Computed values

Within r2SCAN+rVV10, a substitutional chlorine impurity at the selenium site (Cl_Se) (3-fold site) in gallium(III) selenide (Ga2Se3) (I41md, No. 109) (site fraction 1/24) (remark: doubtful) is found to have a substitutional energy of 1.00 eV.
Within rev-vdW-DF2, Ga substituting for Sn (14-fold site) in Nb4Sn3 (I4/mmm) (1 in 15) (remark: doubtful: it includes the strain energy of another functional's geometry) is found to have a substitutional energy of -0.14 eV.